Computed values

We ran r²SCAN-D4//ωB97X-D3(BJ) on the polar dissociation of an isolated MoCl(OH) molecule to MoCl⁺ and OH⁻ by electron impact (remark: not checked against measurements) and found that its thermochemical threshold energy at 0 K is 10.70 eV. When *AlFI → *AlF + *I on the Al/Co-terminated CoAl(110) facet is calculated with RPBE//rev-vdW-DF2 (remark: this method puts whole depositions too far uphill; a bond is so stretched that an adsorbate may be little more than its pieces), the reaction energy (each species adsorbed separately) is -0.18 eV. When a Si•(Si₂Ge) dangling bond near the SiO2/Si0.5Ge0.5(001) interface with the Si0.5Ge0.5 held to the Si in-plane lattice (distance from interface 2 into the Si0.5Ge0.5: 0.8 Å) is calculated with TASK (remark: one site in one model; shallow levels aren't counted), the stable charge with the Fermi level at the VBM of Si0.5Ge0.5 is 0.00 e and the stable charge with the Fermi level at the CBM of Si0.5Ge0.5 is -1 e. We ran r²SCAN ΔSCF on r²SCAN+rVV10 geometries on a Si atom (in C2H7O3Si; bonded to 3 O, and to O of the surface) of the adsorbed product of the step O-Si(nPr)(OMe)2* + H2O → O-Si(OH)(OMe)2* + C3H8 (earlier: Si(nPr)(OMe)3 binds at O-H and loses OMe as MeOH) on α-cristobalite SiO2(101) with 4.9 single silanols per nm² (coverage 0.61 per nm²) (remark: its lab check passed, but had no case like this; the product may have lower forms) and found that its core-level Si 2p3/2 binding energy (from the vacuum level of the adsorbate-free surface, calibrated to one measured line) is 108.36 eV, its core-level Si 2p3/2 binding-energy shift (relative to the substrate's own line) is -0.29 eV, its initial-state part of the Si 2p3/2 shift (relative to the substrate's own line) is -0.45 eV and its final-state (screening) part of the Si 2p3/2 shift (relative to the substrate's own line) is 0.16 eV. When atomic Cl overlayer on the Si-terminated (112) plane of WSi2 with tetragonal crystal structure (lateral cell area: 1.24 nm²) is calculated with rev-vdW-DF2 (remark: not checked against measurements; the surface itself rearranges; may be far too high, as forms that rebuild the surface were set aside), the mean formation energy per adsorbate (12.9 per nm², against Cl2(g)) is -1.49 eV and the mean formation energy per adsorbate (14.5 per nm², against Cl2(g)) is -0.85 eV. When an O atom (bonded to 1 In, 1 Ga and 2 Zn; 3.71 Å from the defect) at an O vacancy holding one H (charge -1; as H on metal; the missing O was bonded to 1 In, 1 Ga and 2 Zn; nearest metals Zn at 1.6 Å, Zn at 1.9 Å, Ga at 2.2 Å, In at 2.6 Å and Ga at 3.0 Å) in amorphous InGaZnO4 generated with a cooling rate of 3 K/ps is calculated with HSE06 on r²SCAN geometries (remark: such values missed their lab check; a learned potential made the glass; metals trap two of the electrons, and in HSE06 such forms are almost never as stable as charge +1), the quadrupole coupling C_Q of ¹⁷O is -4.14 MHz. We ran r²SCAN+rVV10 on rev-vdW-DF2 geometries on an ordered monolayer of the amine C18H39N (R-NH2 → RNH2*, R = octadecyl) on unmodified Cu2O (111) surface (4.84 molecules/nm², 3 per cell) (remark: this kind of calculation missed its lab check; such changes were mostly too negative; a non-stoichiometric surface may be more stable; not every molecule is bonded to the surface; includes a rearrangement of the surface) and found that its change in work function on coating (the step in the vacuum level, with no band bending) is -2.59 eV. When an iron-on-aluminum substitution in α-Al2O3 (space group R-3c, No. 167) (charge +2, spin 3/2, about C3 symmetry, nucleus: O with 3 Al at 1.90 to 2.03 Å and 1 Fe at 1.91 Å, 1.91 Å from the atom with the most spin, mean of 3 alike) is calculated with r²SCAN on HSE06 geometries (remark: in a test radical the isotropic part was over 25% off the all-electron value), the isotropic ¹⁷O hyperfine coupling a is -2.00 MHz and the axial ¹⁷O hyperfine coupling b (A∥ = a + 2b) is 3.06 MHz. When a 3-layer stack of MoS2 in AbA CaC AbA stacking (sites lettered from the bottom, anions in capitals) is calculated with rev-vdW-DF2 (remark: not checked against measurements), the mean electrostatic potential at layer 2's atoms minus layer 1's (from the bottom) is 70.1 mV and the mean electrostatic potential at layer 3's atoms minus layer 2's (from the bottom) is -70.1 mV. When the elementary step CH2CH* + * → CH2* + CH* on tetragonal MoSi2(112) with Si termination is calculated with optB88-vdW//rev-vdW-DF2 (remark: the same calculation in rev-vdW-DF2 missed its lab check; the surface itself rearranges), the activation barrier from the adsorbed reactant is 0.77 eV. When rock-salt SnP (space group Fm-3m, No. 225) (relaxed using the r2SCAN functional) is calculated with HSE06 + Boltzmann transport with a constant relaxation time (remark: the same calculation in r2SCAN missed its lab check on Hall coefficients for a constant mean free path), the ordinary weak-field Hall coefficient at 295 K (negative if electron-like) is -1.92 ×10⁻¹⁰ m³/C. We ran DFT-LDA on antipolar orthorhombic (Pbca) HfO2 with Zr on 50% of the cation sites, with the dopants filling adjacent cation planes in turn, normal to the polar phase's c axis (stress-free, Hf16Zr16O64 cell) (remark: not checked against measurements) and found that its energy relative to the polar Pca21 phase is -15.8 meV per formula unit. When vacancy-trapped fluorine in Cu (space group Fm-3m, No. 225) (vacancy creation plus F insertion beside 12 Cu, HF dissociating to supply F and give off H2) is calculated with r²SCAN+rVV10 on rescaled r²SCAN geometries (remark: not checked against measurements; it has a very soft mode at the vacancy, so its vibrations are rough), the solution energy (with zero-point energy from r2SCAN) is 1.99 eV. We ran HSE06 ΔSCF on an Al atom (bonded to 5 O at 1.82 to 1.87 Å; 4.0 Å into the amorphous Al2O3 from the interface) in a stack of Al2O3/cation-terminated In0.5Ga0.5As(001) (remark: atoms' shifts narrowly missed their lab check; one small model of the interface; the alloy is an ordered stand-in; the frozen core made Al's shifts 12% off in test molecules) and found that its core-level Al 2p binding-energy shift (relative to the mean line inside the amorphous Al2O3) is -0.24 eV. We ran rev-vdW-DF2 on *Ti(NH3)Br2 → *Ti(NH3)Br + *Br on the N/Ti-terminated TiN(100) facet and found that its Ti-Br distance in the transition state (breaking bond) is 3.47 Å, its magnitude of the transition state's imaginary frequency (rigid slab) is 36 cm-1, its net Bader charge on the adsorbate in the transition state is -0.07 e and its zero-point correction to the forward barrier is -0.02 eV. We ran CCSD(T)//ωB97X-D3(BJ) on the dissociative (e,2e) ionization of gas-phase Te(NH2)2 to NH2⁺ and neutral Te(NH2) (remark: not checked against measurements) and found that its thermochemical threshold energy at 0 K is 13.45 eV.